Calculated properties

With r²SCAN, we obtain for an O atom (neighbours Zn at 1.92 Å (which has 4 O), Zn at 1.95 Å (4 O), Zn at 1.99 Å (4 O), Zn at 2.03 Å (4 O); 3.13 Å from the defect) at an O vacancy (charge +2; the missing O was bonded to 2 In and 2 Zn; nearest metals In at 2.2 Å, In at 2.4 Å, Zn at 2.7 Å, Zn at 2.9 Å and Zn at 3.1 Å) in amorphous InGaZnO4 cooled from the melt at 270 K/ps (remark: not checked against measurements; a learned potential made the glass; without the cell's charged background, about 0.2 eV higher per unit of positive charge; with the core hole its sign may differ) an initial-state O 1s binding-energy shift (relative to its element's mean in the defect-free film) of 0.81 eV and an initial-state O 1s binding-energy shift (relative to the same atom without the defect) of 0.88 eV.